DFT results

TaTi3C2N2 [P-6m2] | HSE06 | computed band gap: 0.00 eV